Calculated properties

Q: What does r2SCAN+rVV10 give for Li3PaTi2Te6 (C2/m)?
A: The field gradient Vzz (Ti) is 3.40 ×10²¹ V/m², the field gradient's asymmetry (Ti) is 0.23, the quadrupole coupling size (Ti) is 20.3 MHz and the highest NQR line (Ti) is 4.33 MHz.

Q: What does DFT (r2SCAN) give for ScK3Si2O7 (P6_3/mmc, #194)?
A: The electrons per atom (filled shells, K 3p) is 6.0, the band centre from the valence band top (filled shells, K 3p) is -11.86 eV, the electrons per atom (filled shells, Sc 3d) is 1.2, the band centre from the valence band top (filled shells, Sc 3d) is -2.92 eV, the electrons per atom (filled shells, Si 3p) is 0.9 and the band centre from the valence band top (filled shells, Si 3p) is -3.90 eV.

Task: estimate the DFT (r2SCAN) result for Sc2Mg3Hf2 (Cmmm).
Answer: states at the Fermi level per eV per atom of its element (Sc 3d) 1.10 and states at the Fermi level per eV per atom of its element (Hf 5d) 1.02

Q: What does r2SCAN+U give for PdMnSr4O8 (Cmmm, #65)?
A: The states at the Fermi level per eV per atom of its element (Sr 4d) is 0.013, the states at the Fermi level per eV per atom of its element (Mn 3d) is 0.023, the states at the Fermi level per eV per atom of its element (Pd 4d) is 0.36 and the states at the Fermi level per eV per atom of its element (O 2p) is 0.15.